When WMo (Imma) (started as C2/m) is calculated with r²SCAN+SOC (remark: doubtful: it includes the strain energy of another functional's geometry), the heat of formation is 0.01 eV atom⁻¹.